Simulation summary

| Crystal | Case | Functional | Remark | Result |
|---|---|---|---|---|
| a-InZnO (In:Zn = 1:1) | O atom (bonded to 3 In; to 3 In and 1 Zn without the defect; 2.42 Å from the defect) at interstitial H (charge +1; as a hydroxyl; nearest metals In at 2.5 Å, In at 2.6 Å, In at 2.9 Å, In at 3.2 Å and Zn at 3.2 Å) | DFT-r2SCAN | not checked against measurements; a learned potential made the glass; includes a lasting rearrangement of the glass; without the cell's charged background, about 0.2 eV higher per unit of positive charge; with the core hole its sign may differ | O 1s BE shift (initial state only) vs. mean O BE of the defect-free film -0.15 eV; initial-state chemical shift of the O 1s XPS binding energy from the same atom's defect-free value -0.27 eV |
| a-InGaO (In:Ga = 1:2) | O atom (bonded to 1 In and 2 Ga; 2.59 Å from the defect) at an O vacancy holding two H (charge 0; as two H on metals; the missing O was bonded to 4 Ga; nearest metals Ga at 1.6 Å, Ga at 2.1 Å, Ga at 2.3 Å, Ga at 2.3 Å and Ga at 3.2 Å) | DFT-r2SCAN | not checked against measurements; a learned potential made the glass; with the core hole its sign may differ | O 1s BE shift (initial state only) vs. mean O BE of the defect-free film 0.07 eV; initial-state chemical shift of the O 1s XPS binding energy from the same atom's defect-free value -0.32 eV |
| amorphous InGaZnO4 of low density (4.75 g/cm³) | O atom (neighbours Ga at 1.84 Å (which has 4 O), In at 2.12 Å (5 O), In at 2.12 Å (5 O)), defect-free, quenched sample 5 | DFT-r2SCAN | not checked against measurements; a learned potential made the glass | O 1s BE shift (initial state only) vs. mean O BE of the defect-free film -0.02 eV |
| a-InZnO (In:Zn = 1:2) | O atom (bonded to 1 In and 3 Zn; 3.19 Å from the defect) at an O vacancy holding one H (charge +1; as H on metal; the missing O was bonded to 2 In and 2 Zn; nearest metals Zn at 1.9 Å, In at 2.1 Å, In at 2.3 Å, Zn at 2.9 Å and Zn at 3.5 Å) | DFT-r2SCAN | not checked against measurements; a learned potential made the glass; without the cell's charged background, about 0.2 eV higher per unit of positive charge; with the core hole its sign may differ | O 1s BE shift (initial state only) vs. mean O BE of the defect-free film 0.61 eV; initial-state chemical shift of the O 1s XPS binding energy from the same atom's defect-free value 0.07 eV |
| amorphous In-Ga-Zn oxide (In:Ga:Zn = 2:1:2) | O atom (bonded to 3 In and 1 Zn; 3.48 Å from the defect) at interstitial H (charge +1; as a hydroxyl; nearest metals In at 2.6 Å, Zn at 2.7 Å, In at 2.7 Å, In at 2.7 Å and In at 2.8 Å) | DFT-r2SCAN | not checked against measurements; a learned potential made the glass; without the cell's charged background, about 0.2 eV higher per unit of positive charge; with the core hole its sign may differ | O 1s BE shift (initial state only) vs. mean O BE of the defect-free film -0.01 eV; initial-state chemical shift of the O 1s XPS binding energy from the same atom's defect-free value 0.14 eV |
| non-crystalline In–Ga–Zn oxide with [In]:[Ga]:[Zn] = 2:1:1 | O atom (bonded to 3 In and 1 Zn; 2.39 Å from the defect) at an O vacancy (charge +2; the missing O was bonded to 3 In and 1 Zn; nearest metals In at 2.2 Å, In at 2.6 Å, Zn at 2.7 Å, In at 2.7 Å and In at 3.3 Å) | DFT-r2SCAN | not checked against measurements; a learned potential made the glass; includes a lasting rearrangement of the glass; without the cell's charged background, about 0.2 eV higher per unit of positive charge; with the core hole its sign may differ | O 1s BE shift (initial state only) vs. mean O BE of the defect-free film 0.57 eV; initial-state chemical shift of the O 1s XPS binding energy from the same atom's defect-free value 0.30 eV |
| a-GaZnO (Ga:Zn = 1:1) | O atom (bonded to 1 Ga and 3 Zn; 3.49 Å from the defect) at an O vacancy holding one H (charge -1; as H on metal; the missing O was bonded to 2 Ga and 2 Zn; nearest metals Zn at 1.9 Å, Ga at 2.1 Å, Ga at 2.1 Å, Zn at 2.2 Å and Zn at 3.2 Å) | DFT-r2SCAN | not checked against measurements; a learned potential made the glass; metals trap two of the electrons, and in HSE06 such forms are almost never as stable as charge +1; without the cell's charged background, about 0.2 eV higher per unit of positive charge; with the core hole its sign may differ | O 1s BE shift (initial state only) vs. mean O BE of the defect-free film 0.30 eV; initial-state chemical shift of the O 1s XPS binding energy from the same atom's defect-free value -0.07 eV |
| amorphous In-Ga oxide (In:Ga = 1:1) | O atom (bonded to 2 In and 1 Ga; 3.18 Å from the defect) at an O vacancy (charge +2; the missing O was bonded to 3 In and 1 Ga; nearest metals Ga at 2.0 Å, In at 2.3 Å, In at 2.5 Å, In at 2.7 Å and In at 3.3 Å) | DFT-r2SCAN | not checked against measurements; a learned potential made the glass; without the cell's charged background, about 0.2 eV higher per unit of positive charge; with the core hole its sign may differ | O 1s BE shift (initial state only) vs. mean O BE of the defect-free film 0.89 eV; initial-state chemical shift of the O 1s XPS binding energy from the same atom's defect-free value 0.34 eV |
| Ga<sub>2</sub>O<sub>3</sub> in the amorphous phase | O atom (bonded to 3 Ga; 3.65 Å from the defect) at interstitial H (charge -1; as H on metal; nearest metals Ga at 1.5 Å, Ga at 1.9 Å, Ga at 2.9 Å, Ga at 3.2 Å and Ga at 3.3 Å) | DFT-r2SCAN | not checked against measurements; a learned potential made the glass; usually not the lowest form at this charge; without the cell's charged background, about 0.2 eV higher per unit of positive charge; with the core hole its sign may differ | O 1s BE shift (initial state only) vs. mean O BE of the defect-free film -0.57 eV; initial-state chemical shift of the O 1s XPS binding energy from the same atom's defect-free value 0.06 eV |
| a-InGaO (In:Ga = 2:1) | O atom (bonded to 2 In and 1 Ga; 1.87 Å from the defect) at interstitial H (charge +1; as a hydroxyl; nearest metals In at 2.5 Å, In at 2.6 Å, Ga at 2.6 Å, In at 2.6 Å and In at 2.7 Å) | DFT-r2SCAN | not checked against measurements; a learned potential made the glass; without the cell's charged background, about 0.2 eV higher per unit of positive charge; with the core hole its sign may differ | O 1s BE shift (initial state only) vs. mean O BE of the defect-free film -0.17 eV; initial-state chemical shift of the O 1s XPS binding energy from the same atom's defect-free value 0.26 eV |
| a-InGaO (In:Ga = 3:1) | O atom (bonded to 3 In and 1 Ga; 2.92 Å from the defect) at an O vacancy (charge 0; the missing O was bonded to 3 In and 1 Ga; nearest metals Ga at 1.5 Å, In at 1.8 Å, In at 2.4 Å, In at 3.3 Å and Ga at 3.3 Å) | DFT-r2SCAN | not checked against measurements; a learned potential made the glass; with the core hole its sign may differ | O 1s BE shift (initial state only) vs. mean O BE of the defect-free film 0.28 eV; initial-state chemical shift of the O 1s XPS binding energy from the same atom's defect-free value 0.07 eV |
| non-crystalline In–Ga–Zn oxide with [In]:[Ga]:[Zn] = 1:1:2 | O atom (bonded to 2 In, 1 Ga and 1 Zn; 2.81 Å from the defect) at interstitial H (charge -1; as H on metal; nearest metals Ga at 1.6 Å, Zn at 1.9 Å, Zn at 2.3 Å, In at 3.0 Å and Zn at 3.2 Å) | DFT-r2SCAN | not checked against measurements; a learned potential made the glass; usually not the lowest form at this charge; includes a lasting rearrangement of the glass; without the cell's charged background, about 0.2 eV higher per unit of positive charge; with the core hole its sign may differ | O 1s BE shift (initial state only) vs. mean O BE of the defect-free film 0.21 eV; initial-state chemical shift of the O 1s XPS binding energy from the same atom's defect-free value 0.14 eV |
| amorphous In-Ga-Zn oxide (In:Ga:Zn = 4:1:1) | O atom (bonded to 2 In and 2 Ga; 2.93 Å from the defect) at an O vacancy holding one H (charge -1; as H on metal; the missing O was bonded to 3 In and 1 Zn; nearest metals Ga at 1.7 Å, In at 1.7 Å, In at 2.5 Å, In at 2.9 Å and Zn at 3.2 Å) | DFT-r2SCAN | not checked against measurements; a learned potential made the glass; metals trap two of the electrons, and in HSE06 such forms are almost never as stable as charge +1; without the cell's charged background, about 0.2 eV higher per unit of positive charge; with the core hole its sign may differ | O 1s BE shift (initial state only) vs. mean O BE of the defect-free film 0.41 eV; initial-state chemical shift of the O 1s XPS binding energy from the same atom's defect-free value -0.11 eV |
| non-crystalline In–Ga–Zn oxide with [In]:[Ga]:[Zn] = 3:2:1 | O atom (bonded to 2 In and 1 Ga; 3.68 Å from the defect) at interstitial H (charge +1; as a hydroxyl; nearest metals In at 2.5 Å, In at 2.7 Å, In at 2.7 Å, In at 2.9 Å and Ga at 2.9 Å) | DFT-r2SCAN | not checked against measurements; a learned potential made the glass; without the cell's charged background, about 0.2 eV higher per unit of positive charge; with the core hole its sign may differ | O 1s BE shift (initial state only) vs. mean O BE of the defect-free film 0.57 eV; initial-state chemical shift of the O 1s XPS binding energy from the same atom's defect-free value 0.04 eV |
| amorphous Ga-Zn oxide (Ga:Zn = 1:5) | O atom (neighbours Zn at 1.97 Å (which has 4 O), Ga at 1.97 Å (5 O), Zn at 2.03 Å (5 O); 3.22 Å from the defect) at an O vacancy holding two H (charge 0; as two H on metals; the missing O was bonded to 2 Ga and 1 Zn; nearest metals Ga at 1.7 Å, Zn at 1.9 Å, Ga at 2.9 Å, Zn at 3.4 Å and Zn at 3.6 Å) | DFT-r2SCAN | not checked against measurements; a learned potential made the glass; includes a lasting rearrangement of the glass; with the core hole its sign may differ | O 1s BE shift (initial state only) vs. mean O BE of the defect-free film -0.58 eV; initial-state chemical shift of the O 1s XPS binding energy from the same atom's defect-free value -0.82 eV |
| non-crystalline In–Ga–Zn oxide with [In]:[Ga]:[Zn] = 2:2:1 | O atom (bonded to 2 In, 1 Ga and 1 Zn; 3.70 Å from the defect) at interstitial H (charge +1; as a hydroxyl; nearest metals Zn at 2.3 Å, Zn at 2.5 Å, In at 2.7 Å, Ga at 2.9 Å and Ga at 3.0 Å) | DFT-r2SCAN | not checked against measurements; a learned potential made the glass; includes a lasting rearrangement of the glass; without the cell's charged background, about 0.2 eV higher per unit of positive charge; with the core hole its sign may differ | O 1s BE shift (initial state only) vs. mean O BE of the defect-free film 0.30 eV; initial-state chemical shift of the O 1s XPS binding energy from the same atom's defect-free value 0.05 eV |
| non-crystalline In–Ga–Zn oxide with [In]:[Ga]:[Zn] = 1:3:2 | O atom (bonded to 4 Zn; 2.43 Å from the defect) at an O vacancy (charge 0; the missing O was bonded to 1 In, 1 Ga and 2 Zn; nearest metals Ga at 1.5 Å, Zn at 1.5 Å, Zn at 2.3 Å, In at 2.7 Å and Ga at 3.4 Å) | DFT-r2SCAN | not checked against measurements; a learned potential made the glass; with the core hole its sign may differ | O 1s BE shift (initial state only) vs. mean O BE of the defect-free film -0.29 eV; initial-state chemical shift of the O 1s XPS binding energy from the same atom's defect-free value 0.37 eV |
| amorphous In-Zn oxide (In:Zn = 1:3) | O atom (bonded to 2 In and 2 Zn; 3.16 Å from the defect) at interstitial H (charge -1; as a hydroxyl; nearest metals Zn at 2.3 Å, Zn at 2.5 Å, Zn at 2.6 Å, In at 2.7 Å and Zn at 3.0 Å) | DFT-r2SCAN | not checked against measurements; a learned potential made the glass; it may ionize in a larger cell; metals trap two of the electrons, and in HSE06 such forms are almost never as stable as charge +1; without the cell's charged background, about 0.2 eV higher per unit of positive charge; with the core hole its sign may differ | O 1s BE shift (initial state only) vs. mean O BE of the defect-free film 0.51 eV; initial-state chemical shift of the O 1s XPS binding energy from the same atom's defect-free value 0.02 eV |
| non-crystalline In–Ga–Zn oxide with [In]:[Ga]:[Zn] = 4:2:3 | O atom (bonded to 3 In and 1 Zn; 3.29 Å from the defect) at an O vacancy holding one H (charge -1; as H on metal; the missing O was bonded to 1 In, 1 Ga and 2 Zn; nearest metals Ga at 1.7 Å, Zn at 2.1 Å, In at 2.5 Å, Zn at 2.9 Å and Zn at 3.5 Å) | DFT-r2SCAN | not checked against measurements; a learned potential made the glass; it may ionize in a larger cell; metals trap two of the electrons, and in HSE06 such forms are almost never as stable as charge +1; without the cell's charged background, about 0.2 eV higher per unit of positive charge; with the core hole its sign may differ | O 1s BE shift (initial state only) vs. mean O BE of the defect-free film 0.48 eV; initial-state chemical shift of the O 1s XPS binding energy from the same atom's defect-free value 0.15 eV |
| non-crystalline In–Ga–Zn oxide with [In]:[Ga]:[Zn] = 1:3:6 | O vacancy holding two H (charge +2) | DFT-r2SCAN | not checked against measurements; a learned potential made the glass; without the cell's charged background, about 0.2 eV higher per unit of positive charge; with the core hole its sign may differ; some sites aren't minima in HSE06; some sites include a lasting rearrangement of the glass | site-averaged initial-state chemical shift of the O 1s binding energy (mean for O up to 4 Å from the defect, OH groups excluded, relative to their own defect-free values, 4 defect sites) 0.18 eV; lowest of 4 per-site averages of the initial-state O 1s XPS binding energy shift for non-hydroxyl oxygen within 4 Å of the defect, with respect to the same atoms in its absence 0.15 eV; initial-state chemical shift of the O 1s binding energy (average for O up to 4 Å from the defect, OH groups excluded, relative to their own defect-free values, upper end of the range over 4 sites) 0.20 eV |